Computed values

Compound	Symmetry	Theory	DOS near EF (about ±0.4 eV) [states/eV per atom]
Be12Mo	I4/mmm	OFR2	0.163
Zr3ZnP	Cmcm	HSE06	0.575